Calculated properties

Formula; Symmetry; Functional; Result
Ba2In3Bi5; Ibam; r2SCAN+rVV10; "mean atoms-in-molecules (AIM) basin volume for Ba 32.1 Å^3; mean atoms-in-molecules (AIM) basin volume for In 29.2 Å^3; mean atoms-in-molecules (AIM) basin volume for Bi 40.6 Å^3"
Rb3YbV2O8; P-3m1; r2SCAN shifted to the HSE06 gap; "real part of the refractive index at 589 nm with the electric field perpendicular to c 1.72; n_c(589 nm) 1.75"